[DFT (r2SCAN)] cubic CoSi (#198), C at a vacancy trap on the Co sublattice, C next to 2 Co and 4 Si, including the vacancy's formation, C taken from CH4 with release of H2, removed Co referred to the pure element (remark: not checked against measurements): E_sol (no ZPE) = 6.32 eV, zero-point-corrected energy of solution ΔE_sol = 5.74 eV
[r2SCAN+rVV10] isolated slab with 8 metal-atom layers built from bulk P21/c HfO2 in the (-111) orientation, in-plane lattice relaxed, with areas as cut, bare (remark: not checked against measurements): mean Bader charge of the cations in cation layer 1, counted inward from the surface and averaged over the two faces = 2.62 e, mean Bader charge of the cations in cation layer 2, counted inward from the surface and averaged over the two faces = 2.65 e, mean Bader charge of the cations in cation layer 3, counted inward from the surface and averaged over the two faces = 2.65 e, mean Bader charge of the cations in cation layer 4, counted inward from the surface and averaged over the two faces = 2.65 e
[RPBE at r2SCAN's lattice] 4H-SiC, F_C-C_Si associate, 4H polytype, charge 0, Cs symmetry: average C–C bond length over 3 bonds to the defect C = 1.565 Å, length of the defect's F-Si bond = 1.646 Å
[r2SCAN+rVV10 + SOC] a vacancy of Zr in free-standing monolayer 1T-ZrS2 (remark: one charge is never the lowest in HSE06 (negative U); such values missed their lab check): (+/2+) double donor level above the valence band = 0.15 eV, (+/2+) double donor level below the conduction band = 1.35 eV, Fermi-level position of the +2/+1 charge-state transition, with the vacuum level as zero = -6.61 eV, (0/+) donor level above the valence band = -0.02 eV, (0/+) donor level below the conduction band = 1.51 eV, Fermi-level position of the +1/0 charge-state transition, with the vacuum level as zero = -6.78 eV
[DD-PBE0 on HSE06 geometries] alpha-Al2O3 (#167), F_O defect, charge 0, spin 1/2, about C2 symmetry, nucleus: Al with 6 O at 1.86 to 1.99 Å, 3.51 Å from the atom with the most spin, mean of 2 alike (remark: this charge is never the stable one; the isotropic part lacks core polarization): ²⁷Al isotropic hyperfine coupling constant = 16.1 MHz, axial part b of the aluminum-27 hyperfine interaction (A∥ = A_iso + 2b) = 0.60 MHz
[r2SCAN with HSE06 band edges] cubic TiSrO3 (#221), Cr_i defect, in the growth that favours it most, with chemical potentials relative to the elements of 0 eV for Cr (remark: a lower state may be missing; an unsure finite-size correction; not checked against measurements): E_form at the VBM (q = +6) = -7.83 eV, E_form at the VBM (q = +5) = -7.29 eV
[rev-vdW-DF2] AlH3(N(CH3)3)/Al3Sc(111) (Al/Sc termination) (remark: some starts fell apart, so it may be short-lived): shortest aluminum-aluminum bond from adsorbate to surface = 2.73 Å, closest Al(ads)–Sc(surf) contact = 2.92 Å, closest H(ads)–Sc(surf) contact = 2.02 Å, closest H(ads)–Al(surf) contact = 1.79 Å, Al-N bond length of the adsorbed species = 2.10 Å, C-N bond length of the adsorbed species = 1.48 Å
[r2SCAN+rVV10] single Cu atom on suspended single-layer 1H-WSe2 with one V_Se in the top face, at the transition state for passing through (remark: the path crosses beside the opening): Δz from the sheet mid-plane (positive upward) = -0.01 Å, net Bader charge of Cu = 0.10 e, Hirshfeld spin population of Cu, N↑ − N↓ = 0.03 Bohr magnetons, total spin magnetic moment = 1 Bohr magnetons, minimum Cu–W separation = 2.31 Å, minimum Cu–Se separation = 2.46 Å
[PBEsol ΔSCF on r2SCAN geometries] cubic Y2O3, Sb_Y defect, charge +2, on the Y site with 6 O at 2.28 Å, atom: Y with 6 O at 2.21 to 2.43 Å, 3.5 Å from the defect (remark: such values missed their lab check, which had only other elements): Y 3d core-level shift relative to the same site in the perfect crystal = 0.69 eV, Y 3d binding energy minus its site-averaged value in the defect-free lattice = 0.66 eV
[r2SCAN-D4//ωB97X-D3(BJ)] gas-phase ion-pair formation e⁻ + HfH(iPr)3 → Hf(iPr)3⁺ (rearranged) + H⁻ + e⁻ (remark: not checked against measurements): thermochemical threshold at 0 K = 7.69 eV
[harmonic transition-state theory on rev-vdW-DF2] CH3OH* + F* → CH3O* + HF* step on the (111) surface of Ir (remark: this method missed its lab check on barriers; a lower minimum lies just before the saddle): log10(k_f/s⁻¹) at 200 °C, per site at unit coverages = 12.3, log10(k_f/s⁻¹) at 300 °C, per site at unit coverages = 12.6, log10(k_f/s⁻¹) at 400 °C, per site at unit coverages = 12.8
[r2SCAN+rVV10] TiN(100) (clean surface), reaction MoOF4 → MoOF3* + F* at a full inhibitor layer of bis(dimethylamino)dimethylsilane (bound by SiMe2(NMe2)2 → SiC4H12N* + C2H6N*; 1.1 per nm²), 1.78 nm² cell (remark: its electronic state is in doubt): q_B(reacting Ti, TS) from Bader charge analysis = 1.82 e, q_B(reacting Mo, TS) from Bader charge analysis = 1.90 e, q_B(reacting F, TS) from Bader charge analysis = -0.77 e
[DFT (r2SCAN)] low-density a-InGaZnO4 (ρ = 4.75 g/cm³), O atom (bonded to 1 In, 1 Ga and 2 Zn; 2.89 Å from the defect) at interstitial H (charge -1; as a hydroxyl; nearest metals Ga at 2.5 Å, Zn at 2.5 Å, Ga at 2.9 Å, Zn at 2.9 Å and Zn at 3.2 Å) (remark: not checked against measurements; a learned potential made the glass; metals trap two of the electrons, and in HSE06 such forms are almost never as stable as charge +1; includes a lasting rearrangement of the glass; without the cell's charged background, about 0.2 eV higher per unit of positive charge; with the core hole its sign may differ): initial-state O 1s core-level binding energy shift relative to the O average in the defect-free film = -0.71 eV, ΔE_B(O 1s, initial state) with respect to the same site in the defect-free cell = -0.23 eV
[DFT (r2SCAN)] heavily doped GaAs (F-43m) with 1.56% substitution of Ga by Be ([Be] = 3.4×10²⁰ cm⁻³), periodic array of neutral dopants, at the undoped r2SCAN lattice, no spin-orbit coupling (remark: not checked against measurements): VBM position above E_F in the charged, jellium-compensated undoped cell with the same hole count = 0.143 eV
[rev-vdW-DF2 on r2SCAN+rVV10 geometries] one Mn atom on free-standing pristine monolayer 1T-ZrS2 (remark: not checked against measurements): trans-sheet penetration energy barrier measured from the as-landed position = 2.55 eV
[ωB97X-D3(BJ)] the transition state of the gas-phase silylation Co(tmeda)Cl2 + Si2H6 → Co(tmeda)(SiH3)Cl + SiH3Cl, quartet path; tmeda: tetramethylethylenediamine: summed atomic spin populations Σρ_spin of the reactant 1 fragment = 2.80